r2SCAN with semicore states predicts that an O atom (bonded to 2 Ga and 1 Zn at 1.82 to 2.00 Å) in a-InGaZnO₄ (low density, 5.24 g/cc) (defect-free quenched configuration #6) (remark: such values missed their lab check; a learned potential made the glass; the sign means little, as η is near 1) has a ¹⁷O NMR quadrupolar coupling parameter C_Q of 4.42 MHz.